| crystal | space group | case | functional | result |
|---|---|---|---|---|
| TaRbF₆ | Fm-3m, No. 225 | [111] axis strained uniaxially by +1% | evGW0@r2SCAN | calculated band gap 12.0 eV |
| Al₂Ta₃Si₄ | C2, No. 5 | using the Mo₃Al₂Si₄ cell parameters | DFT (PBEsol) | electron-phonon coupling constant λ 0.125; electrons' mean free path at 300 K 30.82 nm |